## La3Pt5Zn6 [Pmmn, no. 59]
r2SCAN results
states at Fermi level with spin-orbit coupling: 0.52 per eV per atom
cohesive energy with spin-orbit coupling: 4.14 eV/atom

## Fe4HfZn [F-43m, no. 216]
r2SCAN results
states at Fermi level with spin-orbit coupling: 1.23 per eV per atom
cohesive energy with spin-orbit coupling: 4.38 eV/atom

## PtSb2Y6 [P-62m, no. 189]
r2SCAN+rVV10 results
states at Fermi level with spin-orbit coupling: 0.58 per eV per atom

## Ru2Ir [Pnma]
r2SCAN results
states at Fermi level with spin-orbit coupling: 0.76 per eV per atom
cohesive energy with spin-orbit coupling: 6.26 eV/atom